Calculated properties

When EuCo2Ge2 (space group I4/mmm) is calculated with r2SCAN, the ρ_calc is 8.37 g/cm3, the energy relative to competing phases is -32 meV/atom, the cohesive energy per atom is 4.31 eV atom⁻¹ and the DOS at the Fermi level is 0.62 per eV per atom.

We ran r2SCAN on Nb3B2 (space group P4/mbm) and found that its ρ_calc is 7.86 g/cm3, its cohesive energy per atom is 7.05 eV atom⁻¹ and its DOS at the Fermi level is 0.27 per eV per atom. Experimentally, it has a density of 7.99 g/cm³ (D5a, tetragonal, calculated from lattice constants, X-ray).

We ran r2SCAN on LiGd4RhSi4 (space group P2_1/m) and found that its ρ_calc is 6.84 g/cm3, its energy relative to competing phases is 17 meV/atom, its cohesive energy per atom is 5.01 eV atom⁻¹ and its DOS at the Fermi level is 0.38 per eV per atom.

We ran r2SCAN on Ni3Bi2S2 (space group I2_13) and found that its ρ_calc is 8.56 g/cm3, its cohesive energy per atom is 3.81 eV atom⁻¹ and its DOS at the Fermi level is 0.238 per eV per atom. Experiment gives Ni3Bi2S2 (parkerite, Pmc21) a density of 8.4 g/cm³.